First-principles data

Σ13 (111) twist grain boundary in fcc Al by r²SCAN => site-to-nucleus distance of the largest interstitial site 2.04 Å
the Σ51 (117)[1-10] symmetric tilt grain boundary in rock-salt TiN by r²SCAN => site-to-nucleus distance of the largest interstitial site 2.70 Å
Σ3(111̄)/(1̄1̄5)[11̄0] asymmetric tilt boundary of body-centered cubic niobium by r²SCAN => site-to-nucleus distance of the largest interstitial site 1.99 Å
asymmetric 61.9° grain boundary (1 -5 5)/(-7 -1 1) (Σ17) in bcc Mo by r²SCAN => site-to-nucleus distance of the largest interstitial site 2.19 Å
Ir-enriched APB on (1 1 1) with fault vector 1/2[1 1̄ 1] in CsCl-type IrAl by r²SCAN => site-to-nucleus distance of the largest interstitial site 1.77 Å
asymmetric 35.4° grain boundary (1 -4 1)/(-11 -4 5) (Σ27) in CsCl-type NiAl by r²SCAN => site-to-nucleus distance of the largest interstitial site 2.04 Å
twin boundary on (213̄2) in hcp Ru by r²SCAN => site-to-nucleus distance of the largest interstitial site 2.03 Å
Σ53 (6-41)[11-2] symmetric tilt grain boundary in fcc Cu by r²SCAN (remark: may depend on the cell's size) => site-to-nucleus distance of the largest interstitial site 1.82 Å